1. rock-salt MnO (space group Fm-3m), (210) surface, ending in MnO over MnO: r²SCAN+U filled surface states above valence top 0.25 eV, empty surface states below conduction bottom 0.40 eV, tensile surface stress averaged over directions 1.8 N/m
2. C3H12NNaO8P2 (space group P-1, no. 2), (101) surface plane, top layer 2 H (out of H2O), then O, Na, H2O, H, O (out of H2O) and H: r²SCAN+rVV10 filled surface states above valence top 0.27 eV, tensile surface stress averaged over directions 0.0 N/m
3. Mg8ZnN6 (space group P63/mcm), (11-20) surface, ending in Mg6N3 over Mg4Zn2N6: r2SCAN meta-GGA filled surface states above valence top 0.69 eV, empty surface states below conduction bottom 0.31 eV, tensile surface stress averaged over directions 0.8 N/m
4. Ca(H2SO4)2(HSO4)2 (space group P-1), (010) surface, ending in 2 H (out of H2O2) over 2 O (out of H2O2) and O: r²SCAN+rVV10 filled surface states above valence top 0.36 eV, tensile surface stress averaged over directions 0.5 N/m
5. ClHoO3Te (space group Pnma, no. 62), (010) surface plane, top layer O, then HoTeOCl: r2SCAN meta-GGA (remark: 4f levels left out) filled surface states above valence top 0.19 eV, tensile surface stress averaged over directions 0.8 N/m
6. F6RuSr (space group P-1, no. 2), (1-10) surface plane, top layer F, then F and F: r2SCAN meta-GGA filled surface states above valence top 0.49 eV, tensile surface stress averaged over directions 0.7 N/m
7. BaCuFSe (space group P4/nmm, no. 129), (102) surface plane, top layer CuF, then Ba: r2SCAN meta-GGA filled surface states above valence top 0.22 eV, tensile surface stress averaged over directions 0.8 N/m
8. 2H delafossite AlAuO2, (10-10) surface plane, top layer AuO2, then 2 Al: r2SCAN meta-GGA filled surface states above valence top 0.39 eV, tensile surface stress averaged over directions 2.7 N/m
9. O12ReTm6 (space group R-3, no. 148), (14-50) surface plane, top layer 2 O, then Tm6ReO8: r2SCAN meta-GGA (remark: 4f levels left out) filled surface states above valence top 0.20 eV, tensile surface stress averaged over directions 0.2 N/m
10. LaBO3 (space group Pnma), (100) surface, ending in BO3 over 2 La: r2SCAN meta-GGA filled surface states above valence top 0.42 eV, empty surface states below conduction bottom 0.38 eV, tensile surface stress averaged over directions 1.0 N/m
11. double perovskite IrLa2NaO6, (010) surface plane, top layer O, then O and La: r2SCAN meta-GGA filled surface states above valence top 0.11 eV, tensile surface stress averaged over directions -0.2 N/m
12. silver zinc iodide (space group Pmn21, no. 31), (010) surface plane, top layer 2 I, then Zn: r²SCAN+rVV10 filled surface states above valence top 0.43 eV, tensile surface stress averaged over directions 0.3 N/m